With LDA, we obtain for Ga4TeSe3 in #10 (+1.5% equibiaxial strain in (001)) a calculated smallest direct gap of 0.255 eV. Calculations on SiGe in #164 (-1.2% equibiaxial strain in (0001)) with GFN1-xTB (tight binding) (remark: doubtful: the gap is so narrow that the bands may be crossed or inverted) yield a calculated smallest direct gap of 0.767 eV.